CdTh(PO4)2 (Pc)
functional: r2SCAN meta-GGA
theoretical smallest valence-to-conduction band separation at the same k-point: 4.56 eV

LaZn$_{2}$Al$_{2}$ (I4/mmm)
functional: r2SCAN meta-GGA
signed spin polarisation of the current (majority +, minority −): 0.0 %